When a neutral missing Rb atom (site 2 of 3) in Rb3KCu2P2 in Pm, no. 6 (32-atom supercell) is calculated with PBEsol0 (remark: doubtful), the net μ_spin per cell is 1 μ_B.
We ran HISS on Nb3In in Pm-3n and found that its density of states within about 0.4 eV of the Fermi energy is 1.014 states/eV per atom.